Crystal, Space group, Method, Result
C24H10Cr2F4O10P2, P-1, r2SCAN+rVV10, mean Bader basin volume (Cr) 8.2 Å³; mean Bader basin volume (H) 6.3 Å³; mean Bader basin volume (C) 10.7 Å³; mean Bader basin volume (P) 11.9 Å³; mean Bader basin volume (O) 19.2 Å³; mean Bader basin volume (F) 14.6 Å³
paraelectric SrBi2Ta2O9, "I4/mmm, tetragonal", DFT-r2SCAN, field gradient Vzz (Sr) 1.27 ×10²¹ V/m²; field gradient's asymmetry (Sr) 0.00; quadrupole coupling size (Sr) 9.39 MHz; highest NQR line (Sr) 1.57 MHz; field gradient Vzz (Bi) -21.0 ×10²¹ V/m²; field gradient's asymmetry (Bi) 0.00